Computed values

Task: estimate the r²SCAN ΔSCF on HSE06 geometries result for a Si atom (bonded to 1 N at 1.63 Å and 3 O at 1.64 to 1.67 Å; 1.6 Å from the defect's centre; 2.2 Å into the amorphous SiO2 from the interface) at an N dangling bond (backed by two Si) (charge -1; 1.8 Å into the amorphous SiO2 from the interface) in a stack of nitrided SiO2 on Si(001) (remark: atoms' shifts narrowly missed their lab check; one small model of the interface; the frozen core made Si's shifts 12% too large in test molecules).
Answer: Si 2p binding energy shift with respect to the same atom without the defect -1.69 eV